Simulation summary

[optB88-vdW] Bi₂HgNa₄ in No. 166: energy of formation = -0.33 eV per atom